[DFT-LDA] FIRb [I4/mmm], (101) slab, 8.1 Å film (remark: doubtful: it includes the strain energy of another functional's geometry): surface energy = 0.19 J/m²
[HSE] Hf5Ru6Ta [Immm], neutral vacant hafnium site (site 3 of 3), 24-atom cell, from the pure elements (remark: doubtful: it includes the strain energy of another functional's geometry): defect formation energy = 3.38 eV
[DFT-LDA] O6TaTiV2 [R3]: density of states within about 0.4 eV of the Fermi level = 0.607 states/eV per atom, spin polarisation near the Fermi level = 29.87 %, largest spin moment on one atom = 1.859 μB
[rev-vdW-DF2] zinc monoselenide (ZnSe) [P4_2/mnm], (101) slab, 10.4 Å film: electron affinity = 4.09 eV [measured: ZnSe (cubic, F-43m): electron affinity 4.09 eV]
[r²SCAN+SOC] Ir2RhTe6 [C2/m], substitutional bismuth on the tellurium site (next to 3 Ir), 2.78% Bi: density of states within about 0.4 eV of the Fermi level = 0.289 states/eV per atom
[r²SCAN+rVV10] Hf2InPd3 [P-3m1], (10-10) slab, 12.0 Å film: density of states within about 0.2 eV of the Fermi level = 0.603 states/eV per atom
[GGA-PBEsol] Al2Sc9Zr [P4/mmm], substitutional cadmium on the aluminum site, 1 in 4: substitution energy = 0.40 eV
[rVV10] AgP2F12 [P-1]: bulk modulus = 19 GPa